DFT results

crystal & space group & system & method & remark & E − E(I-42d ordering) [meV/atom] \\
\hline
Hf$_{2}$Pt$_{2}$GaBi & No. 25 & - & DFT (r2SCAN) & - & 30.51 \\
CuAsN$_{2}$ & No. 5 & - & SCAN & doubtful: it includes the strain energy of another functional's geometry & 125.9 \\
LiAlO2 & Aem2 & - & MACE-MPA-0 (machine-learned potential) & - & 89.06 \\
MgZnSe2 & Pmn21 & - & DFT (r2SCAN) & - & -0.124 \\
BeSiSb2 & Amm2 & - & TM & - & 53.05 \\
Ga$_{2}$AsSb & No. 43 & I-4 ordered phase & hybrid DFT (HSE06) & doubtful: it includes the strain energy of another functional's geometry & 0.004 \\
Al$_{2}$PAs & No. 115 & - & SevenNet-0 (machine-learned potential) & - & 2.278 \\
Ga2SiSe & Aem2 & - & HSEsol & doubtful: it includes the strain energy of another functional's geometry & 26.22 \\